Relaxed structures from a DFT study of C on Si's site next to F on O's site in SiO2 (P3221)

They can include metastable forms and reference structures, such as a clean host or a free molecule. Learned potentials proposed many of the starting structures, and made any amorphous part.

A periodic cell (CFO95Si47, charge -1), relaxed in HSE06:
144
Lattice="-12.2981 4.2602 0 -2.4596 -12.7805 0 7.3788 4.2602 10.8321" pbc="T T T"
Si -6.048 -10.505 0.024
Si -13.41 -6.173 0.065
Si -1.17 -2.063 0.075
Si -6.211 -2.024 0.058
O -4.569 -10.275 0.609
O -7.118 -6.07 0.607
O -2.239 -5.923 0.647
O -9.647 -1.816 0.688
O -4.739 -1.82 0.672
O -7.066 2.464 0.655
O -12.025 -5.803 0.797
O -12.041 2.351 0.796
O -12.162 -2.578 0.933
O -9.61 -6.75 1.015
O -4.666 -6.775 1.111
O -9.536 1.671 1.064
O -2.136 -10.993 1.185
O -7.229 -2.522 1.213
O -2.244 -2.511 1.183
O -4.575 1.954 1.255
Si -1.219 -6.547 1.74
Si -3.609 -10.798 1.795
Si -6.106 -6.52 1.776
Si -3.698 -2.262 1.811
Si -10.938 -6.388 1.876
Si -8.658 -2.159 1.911
Si -10.922 1.885 1.866
Si -6.055 2.132 1.858
O -1.914 -7.88 2.324
O -11.512 -7.824 2.384
O -1.687 0.583 2.383
O -6.595 -7.879 2.474
O -4.157 -3.634 2.497
O -11.32 0.508 2.602
O -6.431 0.76 2.595
O -8.458 -0.84 2.8
O -1.001 -5.457 2.898
O -6.02 -5.395 2.926
O -9.256 -3.282 2.86
O -3.646 -1.088 2.913
O -6.122 3.319 2.95
O -3.608 -9.726 2.998
O 1.529 -1.2 2.964
O -10.622 -5.456 3.115
F 0.467 -7.766 3.409
Si -2.684 -8.538 3.574
Si -7.568 -8.416 3.644
Si -5.089 -4.29 3.628
Si -2.574 -0.077 3.557
Si -7.487 0.112 3.622
Si -9.916 4.294 3.559
Si 0.092 -4.578 3.69
Si -10.335 -3.942 3.927
O 1.394 1.129 4.211
O -3.635 -7.454 4.292
O -8.389 -7.205 4.304
O -6.049 -3.183 4.286
O -8.411 1.243 4.292
O -3.387 1.06 4.351
O -0.769 -3.485 4.519
O -1.588 -0.917 4.511
O 1.047 -5.456 4.632
O -1.673 -9.145 4.677
O -4.113 -4.921 4.748
O -4.204 3.579 4.728
O -8.948 3.76 4.74
O -6.654 -0.665 4.758
O -9.31 -4.711 5.039
C 1.477 -6.617 5.316
Si 1.311 2.27 5.346
Si -3.623 -6.303 5.424
Si -1.076 -2.169 5.381
Si -6.162 -2.044 5.419
Si -3.599 2.256 5.41
Si -8.475 2.385 5.42
Si -8.633 -6.099 5.472
O -2.129 -6.166 6.008
O -7.171 -5.843 6.143
O -9.763 -1.87 6.093
O -4.705 -1.816 6.067
O 0.283 -1.696 6.099
O 2.734 2.527 6.056
O -7.02 2.576 6.07
O -2.18 2.621 6.075
O 0.429 -7.005 6.232
O -7.21 -2.508 6.544
O -2.199 -2.541 6.478
O 0.278 1.773 6.477
O -4.682 -6.675 6.584
O 2.796 -2.32 6.575
O -4.6 1.737 6.566
O -7.119 5.987 6.601
Si -0.94 -6.631 7.012
Si -6.132 -6.403 7.24
Si -8.67 -2.274 7.196
Si -3.626 -2.278 7.168
Si 1.332 -2.176 7.218
Si -6.045 2.01 7.221
Si 3.728 2.027 7.228
Si -1.137 2.065 7.171
O -1.459 -7.94 7.84
O 0.907 -3.59 7.834
O -6.603 0.637 7.845
O -1.657 0.673 7.783
O -4.099 -3.64 7.881
O 3.15 0.678 7.892
O -4.195 4.983 7.857
O 3.239 -7.868 8.002
O -0.822 -5.461 8.132
O 3.766 -5.329 8.279
O -3.512 -1.119 8.278
O -0.986 3.179 8.319
O -6.006 -5.329 8.443
O 1.316 -1.096 8.406
O -5.961 3.114 8.388
O 3.833 3.122 8.409
Si -0.044 -4.298 8.916
Si -2.563 -0.001 8.932
Si -7.569 0.012 8.983
Si -5.056 4.28 9.022
Si -0.027 4.299 8.968
Si 2.308 -8.554 9.111
Si -5.018 -4.223 9.072
Si 2.232 0.048 9.054
O -1.047 -3.224 9.596
O 3.832 -3.075 9.634
O -3.491 1.128 9.593
O -0.959 5.475 9.556
O 1.249 1.138 9.711
O -6.016 5.349 9.741
O 1.338 -7.476 9.816
O -5.861 -3.047 9.761
O -1.611 -0.681 10.036
O 0.858 -4.912 10.1
O -4.066 3.641 10.119
O -4.088 -4.884 10.205
O -6.656 -0.625 10.153
O 3.174 -0.585 10.195
O 0.742 3.643 10.229
O 5.735 3.582 10.234
Si -1.166 -2.066 10.73
Si 3.72 -1.971 10.807
Si -3.658 2.22 10.764
Si -1.12 6.495 10.797

A periodic cell (CFO95Si47, charge +1), relaxed in HSE06:
144
Lattice="-12.2981 4.2602 0 -2.4596 -12.7805 0 7.3788 4.2602 10.8321" pbc="T T T"
Si -3.58 -6.332 0.037
Si -11.015 -1.981 0.012
Si -6.066 -2.019 0.001
Si -1.18 -1.981 0.044
Si -8.538 2.252 0.027
O -12.108 -6.038 0.432
O -4.613 -10.278 0.628
O -7.151 -6.041 0.691
O -2.182 -5.964 0.734
O -9.562 -1.735 0.655
O -4.629 -1.728 0.666
O -12.006 2.513 0.657
O -7.096 2.521 0.676
O -9.67 -6.774 1.009
O -4.664 -6.775 1.137
O -7.095 -2.501 1.144
O -4.625 1.788 1.128
O -12.028 -2.501 1.159
O -2.169 -2.44 1.227
O -9.555 1.757 1.169
F -2.282 -11.115 1.3
Si -11.079 -6.511 1.701
Si -6.104 -6.541 1.811
Si -3.647 -2.257 1.83
Si -8.542 -2.25 1.795
Si -11.01 1.994 1.815
Si -6.069 1.997 1.808
Si -3.727 -10.789 1.862
Si -1.163 -6.513 1.855
O -6.6 -7.931 2.449
O -11.659 -7.835 2.362
O -4.16 -3.674 2.395
O -9.069 -3.638 2.419
O 0.768 -3.648 2.448
O -6.575 0.605 2.436
O -1.723 -7.895 2.466
O -1.827 0.621 2.457
O -11.03 -5.312 2.762
O -3.582 -9.66 2.987
O -6.013 -5.432 2.975
O -1.053 -5.434 3.041
O -3.624 -1.189 3.042
O 1.365 -1.155 2.983
O -8.45 -1.148 2.968
O -5.995 3.094 2.987
Si -10.052 -4.256 3.531
Si -7.52 -8.543 3.622
Si -2.639 -8.522 3.639
Si -5.068 -4.281 3.581
Si -0.128 -4.265 3.639
Si -7.506 -0.011 3.603
Si -10.005 4.26 3.6
Si -2.694 -0.029 3.651
O -10.936 -3.106 4.224
O -5.99 -3.127 4.218
O -8.434 1.133 4.249
O -8.452 -7.404 4.265
O -3.581 -7.409 4.319
O -1.082 -3.133 4.269
O -3.616 1.104 4.318
O 1.373 1.112 4.3
O -9.178 -4.96 4.682
O -4.118 -4.876 4.739
O -8.971 3.65 4.679
O -1.683 -9.162 4.764
O 0.836 -4.86 4.788
O -6.58 -0.635 4.771
O -1.683 -0.619 4.756
O -4.124 3.634 4.784
Si -8.576 -6.267 5.398
Si 1.313 -6.267 5.411
Si -3.641 -6.245 5.436
Si -6.059 -2.025 5.386
Si -1.136 -1.987 5.397
Si -8.498 2.274 5.384
Si -3.61 2.261 5.439
Si 1.305 2.257 5.436
O 0.327 -1.741 6.008
O -2.131 2.502 6.021
O -2.187 -6.014 6.08
O -7.145 -5.934 6.069
O -9.536 -1.793 6.093
O -4.612 -1.79 6.06
O -7.051 2.471 6.064
O 2.764 2.516 6.059
O 0.285 -6.77 6.544
O -7.06 -2.555 6.539
O -4.677 -6.646 6.611
O -2.118 -2.451 6.592
O 2.782 -2.439 6.551
O -4.577 1.806 6.646
O 0.314 1.781 6.614
O -7.092 6.01 6.576
Si -1.156 -6.518 7.211
Si -6.137 -6.397 7.24
Si -8.503 -2.323 7.207
Si -3.576 -2.224 7.208
Si 1.313 -2.242 7.178
Si -6.049 2.033 7.245
Si -1.155 2.031 7.214
Si 3.755 2 7.224
O 0.816 -3.636 7.815
O 3.228 0.614 7.843
O -1.675 -7.891 7.867
O -9.03 -3.687 7.866
O -4.038 -3.61 7.901
O -6.516 0.632 7.92
O -1.695 0.657 7.853
O -4.181 5.027 7.938
O 1.339 -1.136 8.349
O 3.975 -5.496 8.405
O -1.057 -5.394 8.364
O -6.05 -5.221 8.378
O -3.564 -1.106 8.379
O 3.836 3.105 8.397
O -6.014 3.172 8.379
O -1.12 3.16 8.364
Si 2.312 -8.532 9.031
Si -4.981 -4.227 9.025
Si -0.115 -4.249 8.982
Si -7.401 -0.099 9.027
Si -2.611 0.038 9.015
Si 2.328 -0.048 9.003
Si -0.151 4.266 9.02
Si -5.097 4.31 9.057
O 1.39 -7.363 9.642
O -1.053 -3.104 9.618
O -5.83 -2.886 9.651
O -3.56 1.142 9.695
O 1.44 1.073 9.733
O -6.063 5.397 9.741
O -1.064 5.421 9.683
O 4.035 -3.347 9.892
O 0.819 -4.859 10.149
O -6.286 -0.785 10.129
O 3.3 -0.789 10.052
O 0.782 3.598 10.15
O -4.166 -4.87 10.232
O -1.67 -0.607 10.154
O -4.15 3.652 10.184
O 5.699 3.656 10.21
C -5.607 -1.84 10.351
Si 1.306 -6.246 10.802
Si -1.173 -2 10.78

A periodic cell (CFO95Si47, charge +1), relaxed in HSE06:
144
Lattice="-12.2981 4.2602 0 -2.4596 -12.7805 0 7.3788 4.2602 10.8321" pbc="T T T"
Si -3.59 -6.29 0.018
Si -6.075 -1.996 -0.001
Si -10.948 -1.946 0.016
Si -8.565 2.281 0.02
O -4.666 -10.298 0.587
O -7.035 -6.083 0.6
O -2.126 -6.025 0.62
O -9.487 -1.73 0.646
O -4.622 -1.713 0.634
O -12 2.52 0.644
F -11.877 -6.077 0.726
O -7.122 2.558 0.671
O -2.259 -11.262 0.755
O -2.167 -2.474 1.136
O -4.665 1.773 1.14
O -9.469 -6.793 1.198
O -4.582 -6.768 1.192
O -7.055 -2.518 1.17
O -11.956 -2.407 1.187
O -9.558 1.725 1.156
Si -3.637 -10.821 1.688
Si -6.055 -6.531 1.801
Si -1.123 -6.459 1.807
Si -8.508 -2.261 1.812
Si -3.619 -2.228 1.785
Si -11.004 2.004 1.807
Si -6.106 2.035 1.815
Si -10.898 -6.565 1.878
O -4.138 -3.61 2.421
O -1.617 0.605 2.406
O -11.47 -7.926 2.49
O -6.553 -7.904 2.48
O -1.593 -7.847 2.46
O -9.06 -3.633 2.452
O 0.751 -3.617 2.46
O -6.621 0.657 2.461
O -3.313 -9.71 2.771
O -6.02 -5.374 2.92
O -3.529 -1.107 2.942
O -10.895 -5.419 2.992
O -1.138 -5.336 2.957
O -8.439 -1.155 2.98
O 1.404 -1.14 2.965
O -6.001 3.15 2.972
Si -7.521 -8.501 3.626
Si -2.53 -8.535 3.564
Si -5.053 -4.266 3.573
Si -9.992 -4.24 3.617
Si -0.188 -4.223 3.619
Si -7.524 -0.004 3.622
Si -2.587 0.023 3.584
Si -9.95 4.226 3.648
O -3.563 -7.491 4.231
O -8.449 -7.334 4.236
O -10.981 -3.121 4.214
O -3.498 1.205 4.183
O -5.964 -3.138 4.269
O -1.118 -3.086 4.272
O -8.474 1.105 4.294
O 1.399 1.102 4.277
O -1.639 -9.173 4.736
O -4.102 -4.946 4.681
O 0.738 -4.874 4.766
O -9.075 -4.843 4.8
O -6.572 -0.628 4.767
O -1.688 -0.587 4.772
O -9.016 3.601 4.805
O -4.176 3.642 4.816
Si -3.619 -6.323 5.356
Si 1.26 -6.265 5.376
Si -8.542 -6.235 5.413
Si -6.069 -2.012 5.411
Si -1.183 -1.969 5.429
Si 1.317 2.239 5.421
Si -3.623 2.251 5.41
Si -8.542 2.208 5.465
O -2.161 -6.099 5.997
O -9.554 -1.796 5.965
O -7.09 -5.977 6.059
O -4.641 -1.752 6.099
O 0.275 -1.728 6.061
O -2.176 2.489 6.067
O 2.769 2.479 6.064
O -7.105 2.368 6.169
O -4.618 1.674 6.547
O 0.301 -6.755 6.575
O -4.632 -6.724 6.55
O -7.096 -2.518 6.554
O -2.185 -2.465 6.597
O 2.718 -2.524 6.601
O 0.293 1.789 6.58
O -7.072 6.004 6.565
Si -8.577 -2.288 7.133
Si -6.08 -6.481 7.203
Si -1.17 -6.535 7.192
Si 1.262 -2.247 7.223
Si -1.158 2.03 7.232
Si 3.771 1.966 7.216
Si -3.624 -2.195 7.261
Si -6.027 1.93 7.28
O 3.214 -7.893 7.847
O 0.729 -3.628 7.848
O -1.659 -7.905 7.875
O 3.25 0.586 7.855
O -1.638 0.656 7.919
O -4.124 4.929 7.866
O -4.17 -3.536 7.984
O -6.469 0.553 8.04
O -1.15 -5.384 8.325
O 3.769 -5.381 8.26
O -6.027 -5.338 8.365
O -3.544 -1.066 8.398
O 1.343 -1.135 8.386
O -5.919 3.09 8.39
O 3.842 3.077 8.383
O -1.115 3.177 8.366
Si 2.294 -8.543 9.006
Si -0.207 -4.265 8.99
Si -7.58 -0.082 8.998
Si 2.313 -0.02 9.021
Si -5.03 4.272 9.027
Si -0.16 4.288 9.028
Si -5.102 -4.243 9.063
Si -2.582 0.036 9.066
O -1.064 5.476 9.649
O 1.34 -7.424 9.66
O -1.133 -3.134 9.663
O -6.139 -3.035 9.66
O 1.413 1.135 9.685
O -3.522 1.167 9.716
O -5.993 5.39 9.671
O 3.884 -3.231 9.764
O 0.737 -4.912 10.13
O 3.257 -0.694 10.143
O 5.734 3.649 10.15
O -6.867 -1.032 10.224
O -1.676 -0.634 10.223
O 0.74 3.632 10.194
O -4.07 3.689 10.182
O -4.254 -4.84 10.276
C -6.722 -2.274 10.49
Si 1.237 -6.284 10.789
Si -1.133 -2.021 10.83
Si 6.228 2.262 10.816

A periodic cell (CFO95Si47, net moment 1 μB), relaxed in HSE06:
144
Lattice="-12.2981 4.2602 0 -2.4596 -12.7805 0 7.3788 4.2602 10.8321" pbc="T T T"
Si -3.597 -6.324 0.005
Si -8.522 2.284 0.007
Si -1.175 -1.974 0.052
O -4.602 -10.289 0.641
O -12.211 -5.977 0.578
O -9.569 -1.753 0.645
O -7.175 -6.049 0.697
O -2.194 -5.972 0.705
O -4.637 -1.747 0.662
O -12.01 2.516 0.678
O -7.076 2.526 0.667
O -9.701 -6.774 1.006
O -4.676 -6.77 1.115
O -12.037 -2.523 1.118
O -7.103 -2.509 1.132
O -9.538 1.78 1.149
O -4.615 1.786 1.141
O -2.175 -2.439 1.226
F -2.292 -11.215 1.378
Si -11.141 -6.494 1.67
Si -6.113 -6.55 1.797
Si -1.167 -6.525 1.816
Si -8.55 -2.262 1.786
Si -3.655 -2.27 1.829
Si -10.986 2.003 1.812
Si -6.065 2.001 1.807
Si -3.72 -10.812 1.878
O -11.607 -7.859 2.381
O -6.594 -7.944 2.443
O -4.162 -3.689 2.395
O -9.066 -3.646 2.421
O -11.484 0.601 2.427
O -6.577 0.606 2.427
O -1.739 -7.882 2.457
O -1.889 0.629 2.486
O -11.004 -5.355 2.813
O -8.457 -1.146 2.947
O -3.581 -9.668 2.995
O -6.014 -5.449 2.97
O -1.033 -5.432 2.99
O -3.65 -1.209 3.045
O 1.391 -1.17 3.001
O -5.992 3.089 2.995
Si -10.04 -4.283 3.536
Si -7.507 -8.551 3.624
Si -2.632 -8.528 3.629
Si -5.072 -4.299 3.58
Si -0.102 -4.275 3.6
Si -7.508 -0.017 3.59
Si -9.971 4.257 3.596
Si -2.728 -0.05 3.675
O -6.005 -3.152 4.212
O -10.932 -3.128 4.22
O -1.051 -3.134 4.219
O -8.429 1.126 4.245
O -8.419 -7.408 4.284
O -3.573 -7.427 4.336
O 1.399 1.1 4.308
O -3.655 1.061 4.37
O -1.648 -9.158 4.737
O -9.136 -4.949 4.694
O -4.119 -4.895 4.735
O -6.583 -0.654 4.747
O -8.955 3.643 4.696
O 0.841 -4.877 4.762
O -1.709 -0.653 4.766
O -4.099 3.614 4.77
Si -8.543 -6.26 5.408
Si -3.636 -6.256 5.445
Si 1.325 -6.279 5.392
Si -6.061 -2.039 5.376
Si -1.148 -2.029 5.383
Si -8.491 2.262 5.387
Si 1.342 2.267 5.417
Si -3.61 2.248 5.458
O -4.603 -1.805 6.011
O 0.302 -1.765 6.023
O -2.116 2.472 6.013
O 2.8 2.531 6.044
O -2.177 -6.016 6.078
O -7.114 -5.929 6.079
O -9.522 -1.808 6.057
O -7.047 2.447 6.076
O 0.298 -6.762 6.537
O -7.055 -2.551 6.538
O -2.142 -2.561 6.534
O 2.771 -2.454 6.536
O -4.662 -6.655 6.626
O 0.353 1.82 6.606
O -7.066 6.019 6.584
O -4.568 1.84 6.682
Si -1.14 -6.51 7.208
Si -8.498 -2.295 7.205
Si -3.58 -2.245 7.176
Si 1.313 -2.249 7.179
Si -1.119 2.049 7.206
Si 3.778 2.015 7.219
Si -6.118 -6.39 7.266
Si -6.053 2.02 7.273
O 0.828 -3.636 7.836
O 3.238 0.634 7.84
O -1.645 -7.885 7.87
O -9.026 -3.66 7.872
O -4.098 -3.574 7.914
O -6.498 0.624 7.943
O -1.598 0.678 7.881
O -4.18 5.02 7.931
O -3.475 -1.056 8.249
O 3.932 -5.43 8.35
O 1.355 -1.126 8.333
O -1.109 3.197 8.337
O -1.041 -5.392 8.364
O -6.045 -5.238 8.407
O 3.851 3.121 8.39
O -6.036 3.186 8.386
Si 2.325 -8.515 9.033
Si -0.109 -4.247 8.998
Si -2.575 0.045 8.987
Si 2.328 -0.029 8.993
Si -0.137 4.283 9.016
Si -5.042 -4.163 9.073
Si -7.394 -0.11 9.067
Si -5.098 4.312 9.054
O -1.054 -3.106 9.622
O -3.535 1.155 9.646
O 1.39 -7.36 9.653
O 1.422 1.092 9.703
O -6.051 5.406 9.747
O -1.047 5.43 9.68
O 3.98 -3.288 9.811
O -5.91 -2.973 9.785
O 3.282 -0.741 10.075
O -4.124 -4.858 10.196
O 0.818 -4.86 10.169
C -5.483 -1.752 10.229
O -6.457 -0.811 10.201
O -1.676 -0.612 10.15
O -4.148 3.648 10.175
O 0.783 3.604 10.151
O 5.695 3.658 10.216
Si 1.319 -6.246 10.817
Si -1.207 -2.009 10.791
Si 1.304 2.241 10.824
Si -3.637 2.263 10.815

A periodic cell (CFO95Si47, net moment 1 μB), relaxed in HSE06:
144
Lattice="-12.2981 4.2602 0 -2.4596 -12.7805 0 7.3788 4.2602 10.8321" pbc="T T T"
Si -6.105 -10.526 0.025
Si -3.599 -6.214 0.06
O -12.005 -6.088 0.588
O -9.57 -1.764 0.635
O -4.651 -1.718 0.65
O -7.12 2.518 0.637
O -4.649 -10.259 0.657
O -7.115 -5.986 0.68
O -12.04 2.346 0.721
O -2.195 -5.927 0.798
O -9.547 -6.921 0.99
O -2.183 -11.016 1.13
O -12.034 -2.494 1.112
O -7.103 -2.481 1.099
O -2.224 -2.519 1.105
O -9.559 1.665 1.135
O -4.653 -6.748 1.158
O -4.652 1.793 1.193
Si -10.977 -6.681 1.676
Si -3.629 -10.777 1.793
Si -6.101 -6.515 1.816
Si -8.547 -2.272 1.77
Si -3.652 -2.256 1.791
Si -6.121 2.023 1.8
Si -1.136 -6.52 1.864
Si -10.987 1.883 1.856
O -11.535 -8.045 2.311
O -6.621 -7.906 2.44
O -1.67 -7.929 2.431
O -9.031 -3.684 2.383
O -4.203 -3.622 2.438
O -6.653 0.632 2.402
O -1.683 0.614 2.419
O -11.397 0.51 2.609
O -10.788 -5.63 2.873
O -3.54 -9.677 2.968
O -6.025 -5.416 2.993
O -8.468 -1.181 2.954
O -3.534 -1.159 2.965
O 1.38 -1.22 2.982
O -6.054 3.132 2.971
O -0.944 -5.512 3.111
Si -9.967 -4.401 3.471
Si -9.965 4.205 3.548
Si -7.549 -8.526 3.605
Si -2.592 -8.543 3.602
Si -5.095 -4.261 3.619
Si -7.55 -0.012 3.574
Si -2.595 -0.014 3.591
Si -0.066 -4.338 3.772
F -11.082 -3.384 3.899
O -3.518 -7.395 4.248
O -8.484 1.113 4.245
O -3.531 1.119 4.245
O 1.445 1.131 4.179
O -8.465 -7.371 4.253
O -6.042 -3.154 4.299
O -1.036 -3.151 4.271
O -1.652 -9.174 4.749
O -9.099 -4.871 4.74
O -4.114 -4.882 4.738
O -6.561 -0.608 4.696
O -1.642 -0.637 4.732
O -8.996 3.64 4.705
O -4.151 3.616 4.751
O 0.733 -4.807 5.12
Si -3.595 -6.259 5.388
Si -8.541 -6.24 5.399
Si -6.184 -1.996 5.413
Si -1.169 -2.017 5.411
Si -3.614 2.242 5.397
Si 1.33 2.217 5.368
Si -8.515 2.261 5.378
C 1.224 -5.927 5.717
O -7.078 -5.994 6.024
O -2.132 -6.009 6.014
O -7.056 2.483 6.018
O -2.16 2.492 6.038
O 0.247 -1.768 6.133
O 2.76 2.469 6.061
O 2.489 -5.753 6.161
O -4.784 -1.795 6.174
O -7.354 -2.396 6.442
O -4.612 -6.742 6.545
O -2.259 -2.499 6.494
O 2.766 -2.433 6.544
O 0.297 1.688 6.488
O 0.413 -6.538 6.62
O -4.611 1.737 6.561
O -7.065 6.053 6.577
Si -6.075 -6.513 7.179
Si -1.106 -6.406 7.186
Si -3.665 -2.262 7.231
Si 1.326 -2.248 7.229
Si -8.742 -2.135 7.211
Si -6.069 1.989 7.194
Si -1.123 2.008 7.174
Si 3.773 1.999 7.224
O 3.105 -7.803 7.845
O -6.613 0.623 7.844
O -4.141 4.887 7.818
O -1.551 -7.806 7.852
O 0.907 -3.657 7.88
O -4.112 -3.646 7.921
O 3.285 0.607 7.868
O -1.648 0.667 7.891
O -6.016 -5.403 8.344
O -1.125 -5.278 8.335
O -5.993 3.114 8.348
O -0.98 3.188 8.261
O 3.775 -5.333 8.409
O -3.518 -1.121 8.36
O 1.411 -1.139 8.4
O 3.831 3.106 8.395
Si 2.293 -8.522 9.04
Si -5.095 -4.278 9.028
Si -0.104 -4.225 8.993
Si -7.527 0.028 9.032
Si -2.604 0.025 9.018
Si 2.342 0.008 9.032
Si -5.065 4.262 8.985
Si -0.074 4.319 8.958
O -6.06 -3.143 9.636
O -0.979 -3.005 9.553
O -3.563 1.156 9.641
O 1.403 1.165 9.641
O -6.01 5.388 9.636
O -1.047 5.424 9.615
O 3.921 -3.06 9.729
O 1.348 -7.435 9.754
O 5.761 3.621 10.14
O 0.808 3.667 10.137
O -4.219 -4.914 10.219
O 0.745 -4.906 10.179
O -6.579 -0.633 10.155
O -1.704 -0.589 10.21
O 3.259 -0.586 10.22
O -4.129 3.653 10.151
Si -6.097 -2.023 10.796
Si -1.142 -1.985 10.78
Si 6.21 2.222 10.818
Si -3.638 2.268 10.804
Si 1.3 2.286 10.795
Si -1.187 6.489 10.822

A periodic cell (CFO95Si47, charge -1), relaxed in HSE06:
144
Lattice="-12.2981 4.2602 0 -2.4596 -12.7805 0 7.3788 4.2602 10.8321" pbc="T T T"
Si -6.107 -10.501 0.018
Si -3.597 -6.311 0.001
Si -10.984 -2 0.003
Si -6.068 -2.016 0.013
O -7.046 -6.06 0.608
O -2.142 -6.045 0.633
O -9.522 -1.773 0.637
O -12.014 2.466 0.64
O -4.729 -10.173 0.744
F -11.768 -5.805 0.725
O -4.621 -1.763 0.66
O -7.108 2.525 0.671
O -2.233 -11.058 0.833
O -9.549 1.764 1.144
O -4.675 1.75 1.146
O -9.473 -6.816 1.178
O -4.596 -6.765 1.188
O -11.976 -2.473 1.179
O -7.075 -2.516 1.172
O -2.167 -2.524 1.166
Si -3.562 -10.798 1.672
Si -10.917 -6.517 1.824
Si -6.062 -6.525 1.801
Si -1.142 -6.505 1.807
Si -8.534 -2.272 1.806
Si -3.61 -2.251 1.817
Si -10.997 2.007 1.795
Si -6.102 2.019 1.82
O -11.554 -7.885 2.363
O -1.645 0.617 2.388
O -6.591 -7.885 2.478
O -1.636 -7.856 2.501
O -9.06 -3.645 2.461
O -4.142 -3.616 2.481
O -11.49 0.63 2.466
O -6.617 0.641 2.472
O -3.377 -9.755 2.91
O -6.024 -5.376 2.933
O -1.103 -5.349 2.931
O -8.47 -1.145 2.954
O -3.528 -1.115 2.953
O 1.377 -1.134 2.955
O -6.007 3.141 2.979
O -10.822 -5.5 3.064
Si -2.565 -8.567 3.601
Si -7.526 -8.507 3.634
Si -9.964 -4.275 3.642
Si -5.071 -4.275 3.619
Si -0.15 -4.247 3.604
Si -7.541 -0.013 3.618
Si -2.572 0.032 3.561
Si -9.969 4.267 3.566
O -10.987 -3.175 4.218
O -3.51 1.171 4.212
O -3.573 -7.494 4.278
O -8.45 -7.36 4.287
O -5.995 -3.16 4.317
O -1.071 -3.105 4.26
O -8.483 1.112 4.272
O 1.418 1.13 4.264
O -4.124 -4.962 4.726
O 0.764 -4.916 4.75
O -1.674 -0.603 4.747
O -8.989 3.639 4.689
O -1.63 -9.147 4.785
O -9.008 -4.839 4.812
O -6.607 -0.652 4.76
O -4.144 3.636 4.793
Si -3.622 -6.333 5.401
Si 1.291 -6.304 5.37
Si -8.514 -6.236 5.447
Si -6.088 -2.011 5.449
Si -1.187 -1.984 5.413
Si -3.623 2.242 5.41
Si 1.327 2.246 5.422
Si -8.535 2.264 5.398
O -9.515 -1.865 5.914
O -2.152 -6.094 6.015
O -7.055 -6.009 6.08
O -4.637 -1.728 6.076
O 0.251 -1.727 6.087
O -7.094 2.465 6.081
O -2.18 2.474 6.086
O 2.767 2.484 6.094
O -2.207 -2.505 6.545
O 2.718 -2.44 6.536
O -4.642 1.709 6.539
O 0.315 -6.765 6.57
O -4.612 -6.747 6.605
O -7.086 -2.484 6.619
O 0.297 1.75 6.561
O -7.065 6.052 6.603
Si -1.148 -6.53 7.198
Si -8.579 -2.242 7.185
Si -3.644 -2.247 7.239
Si 1.282 -2.232 7.216
Si -6.078 1.957 7.234
Si -1.146 1.996 7.227
Si -6.061 -6.477 7.263
Si 3.78 2.024 7.26
O 3.177 -7.88 7.814
O -1.642 -7.895 7.89
O -4.199 -3.597 7.895
O 0.781 -3.618 7.857
O -6.58 0.607 7.928
O -1.63 0.627 7.914
O 3.278 0.633 7.902
O -4.118 4.914 7.894
O 3.631 -5.215 8.135
O -1.103 -5.372 8.317
O -6.026 -5.357 8.411
O -3.506 -1.119 8.373
O 1.379 -1.121 8.379
O -5.961 3.114 8.353
O -1.063 3.136 8.364
O 3.831 3.151 8.404
Si 2.333 -8.487 9.04
Si -0.17 -4.252 8.995
Si -7.592 -0.106 8.993
Si 2.336 -0.012 9.042
Si -5.055 4.255 9.025
Si -0.13 4.26 9.034
Si -5.132 -4.181 9.098
Si -2.591 0 9.051
O -1.102 -3.102 9.63
O 1.391 -7.368 9.707
O 3.852 -3.178 9.701
O -3.53 1.145 9.678
O 1.397 1.118 9.697
O -6.02 5.358 9.684
O -1.063 5.389 9.688
O -5.916 -3.068 9.87
O -6.769 -0.992 10.032
O -4.116 -4.887 10.15
O 0.718 -4.885 10.175
C -7.139 -2.407 10.194
O 3.256 -0.669 10.187
O -1.676 -0.626 10.227
O -4.117 3.637 10.185
O 0.786 3.615 10.192
O 5.686 3.593 10.176
Si -1.138 -2.021 10.824
Si 6.21 2.233 10.829
Si -1.166 6.535 10.82
